Task: estimate the r2SCAN meta-GGA result for Rh at the vanadium position (Rh$_{\mathrm{V}}$) in V$_2$N (P-31m) (chemical-potential range limited by precipitation of the pure elements or by vacancies forming spontaneously, without other compounds as competing phases) (remark: not checked against measurements).
Answer: defect formation energy of dissolved Rh, V-rich chemical potentials, bulk Rh reference 2.33 eV and defect formation energy of dissolved Rh, N-rich chemical potentials, bulk Rh reference 0.68 eV